DFT results

r2SCAN+rVV10 shifted to the HSE06 gap run on ZnPdCl₆ (P3̄1c) finished: refractive index perpendicular to the c axis at 589 nm = 2.59, n (E ∥ c, λ = 589 nm) = 2.52